First-principles data

| formula | space group | functional | remark | formation energy per atom [eV/atom] |
|---|---|---|---|---|
| ordered Ga$_{0.2}$Al$_{0.8}$N | #82 | LDA | doubtful: it includes the strain energy of another functional's geometry | -1.57 |
| Rb$_2$CuAuI$_6$ | #139 | TPSS | doubtful: it includes the strain energy of another functional's geometry | -0.74 |
| GaS$_2$ | #2 | vdW-DF-cx | doubtful: it includes the strain energy of another functional's geometry | -0.57 |
| Al5As4Sb | Imm2 | GGA-PBEsol | - | -0.35 |
| BaSnNb$_2$O$_8$ | #12 | r²SCAN | - | -2.69 |
| Mn3P | Cmcm | r²SCAN | not the ground state | -0.27 |
| Zr2CoGe2 | C2/m | r²SCAN | - | -0.75 |
| ordered InAs$_{0.6}$P$_{0.2}$Sb$_{0.2}$ | #1 | MACE-MPA-0 (machine-learned potential) | - | -0.21 |